Compound, Space group, System, Method, Result
calcium tin nitride (Ca2SnN), "Cmcm, No. 63", -, r2SCAN+rVV10, work of adhesion to MgO(001) by r2SCAN+rVV10 0.32 J/m²; wetting ratio with MgO(001) by r2SCAN+rVV10 0.15
V2ReCo, P4/mmm, partner: MgO(001), r2SCAN+rVV10, work of adhesion to MgO(001) by r2SCAN+rVV10 2.60 J/m²; wetting ratio with MgO(001) by r2SCAN+rVV10 0.40
intermetallic V2W2Re, "I4/mmm, No. 139", partner: MgO(001), r2SCAN+rVV10, work of adhesion to MgO(001) by r2SCAN+rVV10 2.59 J/m²
titanium tungsten carbide (TiW2C), "P4/nmm, No. 129", partner: MgO(001), r2SCAN+rVV10, work of adhesion to MgO(001) by r2SCAN+rVV10 2.60 J/m²
ScZrVOs3, P4mm, partner: MgO(001), r2SCAN+rVV10, work of adhesion to MgO(001) by r2SCAN+rVV10 2.78 J/m²
W9Re, P-1, -, r2SCAN+rVV10, work of adhesion to MgO(001) by r2SCAN+rVV10 1.02 J/m²; energy of the interface with MgO(001) by r2SCAN+rVV10 4.12 J/m²; wetting ratio with MgO(001) by r2SCAN+rVV10 0.13
intermetallic Ti4Re2Co3Be, "P4/mmm, No. 123", partner: MgO(001), r2SCAN+rVV10, work of adhesion to MgO(001) by r2SCAN+rVV10 2.57 J/m²; wetting ratio with MgO(001) by r2SCAN+rVV10 0.48
MnTi3N4, I4/mmm, -, r2SCAN+rVV10, work of adhesion to MgO(001) by r2SCAN+rVV10 2.42 J/m²; wetting ratio with MgO(001) by r2SCAN+rVV10 0.80